When the calcium-calcium pair (Ca_Al–Ca_Al) in w-AlN (charge 0, spin 1, about C1 symmetry, nucleus: Al with 4 N at 1.85 to 1.90 Å, 3.45 Å from the atom with the most spin) is calculated with DD-PBE0 on HSE06 geometries, the ²⁷Al quadrupolar coupling constant is 6.36 MHz and the spin-up minus spin-down electron count in the atom's Voronoi cell is -0.007 electrons.
We ran PBEsol on HSE06 geometries on Tc on Al's site in α-Al2O3 (R-3c) (charge 0, spin 1, about C1 symmetry, nucleus: Al with 6 O at 1.85 to 1.99 Å, 3.53 Å from the atom with the most spin) and found that its ²⁷Al quadrupolar coupling constant is -3.65 MHz and its spin-up minus spin-down electron count in the atom's Voronoi cell is 0.005 electrons.